Simulation summary

## W_Zn-doped Zn2SnO4 (P4122) at 12.5% site fraction, 3.1×10²¹ W/cm³, neutral dopants periodically arranged on sites of symmetry 2 with 6-fold oxygen coordination, undoped lattice constants from r2SCAN, SOC omitted
TASK on r²SCAN geometries results
remark: the same calculation in HSE06 missed its lab check
BM shift (undoped host, RBA, same electron density n): 1.800 eV
rigid-band electron optical effective mass of the undoped host at equal carrier density: 0.619 mₑ
unscreened ħω_p (undoped host, rigid bands, same electron concentration): 2.62 eV

## InN (space group P63mc) with 2.78% Se occupancy of the N sites (8.9×10²⁰ Se atoms per cm³), neutral dopants on a regular lattice, r2SCAN cell of the dopant-free crystal, SOC off
HSE06 on r²SCAN geometries results
remark: this method missed its lab check
BM shift (undoped host, RBA, same electron density n): 1.732 eV
rigid-band electron optical effective mass of the undoped host at equal carrier density: 0.383 mₑ
unscreened ħω_p (undoped host, rigid bands, same electron concentration): 1.79 eV

## ZnSe (F-43m) with N on 1.56% of the Se sites (3.4×10²⁰ cm⁻³), periodic array of neutral dopants, at the undoped r2SCAN lattice, no spin-orbit coupling
TASK on r²SCAN geometries results
remark: the same calculation in HSE06 missed its lab check
increase in the optical absorption threshold energy: 0.065 eV
m*_h,opt: 0.711 mₑ
Drude plasma frequency: 0.816 eV

## GaAlAs2 (space group P-4m2) in which Si replaces 3.12% of the As atoms (6.8×10²⁰ cm⁻³), periodically doped ordered alloy, neutral impurities, r2SCAN cell parameters from before doping, excluding SOC
LAK on r²SCAN geometries results
remark: the same calculation in HSE06 missed its lab check
Moss–Burstein shift from rigid-band doping of the pure host to the same hole concentration: 0.220 eV
optical m* (undoped host, RBA, same hole density p): 0.498 mₑ
rigid-band unscreened plasma energy of the pristine host at equal hole density: 1.38 eV

## heavily doped InSb (F-43m) with 3.12% substitution of Sb by Si ([Si] = 4.5×10²⁰ cm⁻³), periodic doping, neutral charge state, lattice vectors held at pristine r2SCAN+rVV10 values, SOC off
TASK on r²SCAN geometries results
remark: the same calculation in HSE06 missed its lab check
increase in the optical absorption threshold energy: 0.414 eV
m*_h,opt: 0.365 mₑ
Drude plasma frequency: 1.31 eV

## hexagonal wurtzite CdSe (P6₃mc) containing 2.4×10²⁰ I per cm³ on Se sites, 1.39% of them, periodic doping, neutral charge state, lattice vectors held at pristine r2SCAN+rVV10 values, SOC off
DFT (r2SCAN) results
remark: the same calculation in HSE06 missed its lab check
BM shift (undoped host, RBA, same electron density n): 0.905 eV
rigid-band electron optical effective mass of the undoped host at equal carrier density: 0.260 mₑ
unscreened ħω_p (undoped host, rigid bands, same electron concentration): 1.14 eV

## In2O3 (Ia-3) with Sb on 1.56% of the In sites (4.8×10²⁰ cm⁻³), periodic array of neutral dopants, site beside 6 O, at the undoped r2SCAN lattice, no spin-orbit coupling
DFT (r2SCAN) results
remark: the same calculation in HSE06 missed its lab check
BM shift (undoped host, RBA, same electron density n): 1.221 eV
rigid-band electron optical effective mass of the undoped host at equal carrier density: 0.389 mₑ
unscreened ħω_p (undoped host, rigid bands, same electron concentration): 1.84 eV

## heavily doped ZnSe (F-43m) with 3.12% substitution of Se by Br ([Br] = 6.9×10²⁰ cm⁻³), neutral dopants on a regular lattice, r2SCAN cell of the dopant-free crystal, SOC off
DFT (r2SCAN) results
remark: the same calculation in HSE06 missed its lab check; the sampled k-points may miss some valleys
optical gap widening in a charged cell of the undoped host with as many extra electrons and a uniform positive background: 1.274 eV
m*_opt (undoped host + jellium, same electron concentration): 0.390 mₑ
unscreened plasma frequency of the undoped host with the same number of electrons in a jellium background: 1.56 eV

## Ta-doped 2H-MoTe2 (P63/mmc) with 2% of Mo sites substituted (2.6×10²⁰ cm⁻³), layered bulk crystal, periodic neutral dopants, pristine r2SCAN+rVV10 cell, no SOC
TASK on r²SCAN+rVV10 geometries results
remark: the same calculation in HSE06 missed its lab check; the sampled k-points may miss some valleys
increase in the optical gap ΔE_g,opt (undoped host, equal hole density in jellium): 0.057 eV
optical mass of the pristine host at the same hole density with compensating jellium: 1.10 mₑ
unscreened free-carrier plasma energy of the dopant-free host under p-type jellium doping to the same carrier concentration: 0.571 eV

## InSb (F-43m) with Se on 1.56% of the Sb sites (2.3×10²⁰ cm⁻³), periodic array of neutral dopants, at the undoped r2SCAN+rVV10 lattice, no spin-orbit coupling
DFT (r2SCAN) results
remark: the same calculation in HSE06 missed its lab check; the sampled k-points may miss some valleys
optical gap widening in a charged cell of the undoped host with as many extra electrons and a uniform positive background: 0.886 eV
m*_opt (undoped host + jellium, same electron concentration): 0.160 mₑ
unscreened plasma frequency of the undoped host with the same number of electrons in a jellium background: 1.39 eV

## heavily doped InSb (F-43m) with 3.12% substitution of In by Mg ([Mg] = 4.5×10²⁰ cm⁻³), periodic doping, neutral charge state, lattice vectors held at pristine r2SCAN+rVV10 values, SOC off
HSE06 on r²SCAN geometries results
remark: this method missed its lab check
Moss–Burstein shift from rigid-band doping of the pure host to the same hole concentration: 0.402 eV
optical m* (undoped host, RBA, same hole density p): 0.370 mₑ
rigid-band unscreened plasma energy of the pristine host at equal hole density: 1.30 eV

## heavily doped CdTe (F-43m) with 6.25% substitution of Te by N ([N] = 9.0×10²⁰ cm⁻³), periodic doping, neutral charge state, lattice vectors held at pristine r2SCAN+rVV10 values, SOC off
LAK on r²SCAN geometries results
remark: the same calculation in HSE06 missed its lab check
Moss–Burstein shift from rigid-band doping of the pure host to the same hole concentration: 0.373 eV
optical m* (undoped host, RBA, same hole density p): 0.643 mₑ
rigid-band unscreened plasma energy of the pristine host at equal hole density: 1.39 eV

## InP (F-43m) with Ca on 1.56% of the In sites (3.1×10²⁰ cm⁻³), periodic array of neutral dopants, at the undoped r2SCAN+rVV10 lattice, no spin-orbit coupling
LAK on r²SCAN geometries results
remark: the same calculation in HSE06 missed its lab check
increase in the optical absorption threshold energy: 0.210 eV
m*_h,opt: 0.636 mₑ
Drude plasma frequency: 0.815 eV

## MgZnO2 in space group Pmc2₁ with 3.12% Nb substitution on the Zn sublattice, 6.6×10²⁰ cm⁻³, periodically doped ordered alloy, neutral impurities, r2SCAN cell parameters from before doping, excluding SOC
DFT (r2SCAN) results
remark: the same calculation in HSE06 missed its lab check
BM shift (undoped host, RBA, same electron density n): 0.760 eV
rigid-band electron optical effective mass of the undoped host at equal carrier density: 0.439 mₑ
unscreened ħω_p (undoped host, rigid bands, same electron concentration): 1.44 eV

## F-43m InP with [Hg_In] = 1.2×10²¹ cm⁻³ (6.25% of In sites), periodic doping, neutral charge state, lattice vectors held at pristine r2SCAN+rVV10 values, SOC off
HSE06 on r²SCAN geometries results
remark: this method missed its lab check
Moss–Burstein shift from rigid-band doping of the pure host to the same hole concentration: 0.536 eV
optical m* (undoped host, RBA, same hole density p): 0.522 mₑ
rigid-band unscreened plasma energy of the pristine host at equal hole density: 1.80 eV

## heavily doped CdTe (F-43m) with 6.25% substitution of Te by Cl ([Cl] = 9.0×10²⁰ cm⁻³), periodic doping, neutral charge state, lattice vectors held at pristine r2SCAN+rVV10 values, SOC off
LAK on r²SCAN geometries results
remark: the same calculation in HSE06 missed its lab check; the sampled k-points may miss some valleys
optical gap widening in a charged cell of the undoped host with as many extra electrons and a uniform positive background: 1.199 eV
m*_opt (undoped host + jellium, same electron concentration): 0.363 mₑ
unscreened plasma frequency of the undoped host with the same number of electrons in a jellium background: 1.85 eV

## γ-InSe (R3m) with Cl on 6.25% of the Se sites (1.1×10²¹ cm⁻³), bulk layered crystal, periodic array of neutral dopants, site beside 3 In (in its layer's upper half, along z), at the undoped r2SCAN+rVV10 lattice, no spin-orbit coupling
LAK on r²SCAN+rVV10 geometries results
remark: the same calculation in HSE06 missed its lab check
BM shift (undoped host, RBA, same electron density n): 0.850 eV
rigid-band electron optical effective mass of the undoped host at equal carrier density: 0.416 mₑ
unscreened ħω_p (undoped host, rigid bands, same electron concentration): 1.88 eV

## Zn2SnO4 (P4122) with Hf on 6.25% of the Zn sites (1.5×10²¹ cm⁻³), periodic array of neutral dopants, site beside 6 O, at the undoped r2SCAN lattice, site symmetry 2, no spin-orbit coupling
HSE06 on r²SCAN geometries results
remark: this method missed its lab check; another form is close in energy, and other methods may prefer it
BM shift (undoped host, RBA, same electron density n): 1.940 eV
rigid-band electron optical effective mass of the undoped host at equal carrier density: 0.567 mₑ
unscreened ħω_p (undoped host, rigid bands, same electron concentration): 2.74 eV

## heavily doped CdTe (F-43m) with 1.56% substitution of Cd by Li ([Li] = 2.3×10²⁰ cm⁻³), periodic doping, neutral charge state, lattice vectors held at pristine r2SCAN+rVV10 values, SOC off
DFT (r2SCAN) results
remark: the same calculation in HSE06 missed its lab check
increase in the optical absorption threshold energy: 0.185 eV
m*_h,opt: 0.615 mₑ
Drude plasma frequency: 0.711 eV

## heavily doped GaAs (F-43m) with 3.12% substitution of Ga by Mn ([Mn] = 6.9×10²⁰ cm⁻³), neutral dopants in a periodic supercell, lattice constants fixed at the undoped r2SCAN values, -43m site symmetry, without SOC
TASK on r²SCAN geometries results
remark: the same calculation in HSE06 missed its lab check; the Fermi level is uncertain
increase in the optical absorption threshold energy: 0.172 eV

## heavily doped ZnSe (F-43m) with 3.12% substitution of Se by As ([As] = 6.9×10²⁰ cm⁻³), neutral dopants on a regular lattice, r2SCAN cell of the dopant-free crystal, SOC off
TASK on r²SCAN geometries results
remark: the same calculation in HSE06 missed its lab check
increase in the optical absorption threshold energy: 0.074 eV

## ZnO (space group P63mc) with 1.39% B occupancy of the Zn sites (5.9×10²⁰ B atoms per cm³), neutral dopants on a regular lattice, r2SCAN cell of the dopant-free crystal, SOC off
TASK on r²SCAN geometries results
remark: the same calculation in HSE06 missed its lab check
BM shift (undoped host, RBA, same electron density n): 0.882 eV
rigid-band electron optical effective mass of the undoped host at equal carrier density: 0.398 mₑ
unscreened ħω_p (undoped host, rigid bands, same electron concentration): 1.43 eV

## InSb (F-43m) with Mg on 1.56% of the In sites (2.3×10²⁰ cm⁻³), periodic array of neutral dopants, at the undoped r2SCAN+rVV10 lattice, no spin-orbit coupling
DFT (r2SCAN) results
remark: the same calculation in HSE06 missed its lab check
Moss–Burstein shift from rigid-band doping of the pure host to the same hole concentration: 0.257 eV
optical m* (undoped host, RBA, same hole density p): 0.364 mₑ
rigid-band unscreened plasma energy of the pristine host at equal hole density: 0.924 eV